Cs3Nd2ScTe6 (C2/m)
functional: r2SCAN+rVV10
mean atomic volume: 39.2 A^3/atom

L-LiTa3O8
functional: r2SCAN shifted to the HSE06 gap
direct optical absorption onset E_onset at 1 μm⁻¹: 5.40 eV
calculated absorption edge offset above Eg: 0.15 eV
direct optical absorption onset E_onset at 10 μm⁻¹: 5.52 eV
optical absorption coefficient for vertical transitions at a wavelength of 589 nm: 0.00 per μm
theoretical maximum power conversion efficiency of a 0.5 μm thick solar cell from direct absorption: 0.0 %